1. intermetallic YRh₂Bi₂ (space group No. 59), (010) slab, thickness t = 7.1 Å: TM (remark: doubtful: it includes the strain energy of another functional's geometry) surface energy γ 1.1 J m⁻²
2. intermetallic Ta₅W₄Pd (space group No. 123), (110) slab, thickness t = 9.1 Å: SG4 (remark: doubtful: it includes the strain energy of another functional's geometry) surface energy γ 3.0 J m⁻²
3. scandium tin nitride Sc₆Sn₂N (space group No. 225), (111) slab, thickness t = 5.1 Å: r²SCAN surface energy γ 1.2 J m⁻²
4. ZrTa3Ga2 (space group Fmm2), (110) surface, 8.9 Å film: BEEF-vdW (remark: doubtful: it includes the strain energy of another functional's geometry) surface energy γ 2.2 J m⁻²